DFT results

cubic BAs (F-43m), H on As's site, neutral, H relaxed off the site; GGA-PBEsol (remark: from a small supercell, whose images affect the defect strongly); minimum hydrogen–boron separation within the combined coordination environment of H and its starting site 1.19 Å; radial force constant for the shortest H–B contact (counting B atoms neighbouring H or its unrelaxed site) 21.4 eV/Å²; d(H–As) for the 3 closest As neighboring H or its starting site 2.66 Å; longitudinal force constant between H and each of the 3 nearest As atoms neighboring it or its starting site 1.0 eV/Å²; length of each of the 2nd through 4th shortest H–B contacts, counting neighbors of H and of its unrelaxed position 2.68 Å; longitudinal spring constant between hydrogen and its 2nd through 4th nearest boron atoms among the neighbors of its relaxed and initial positions 0.3 eV/Å²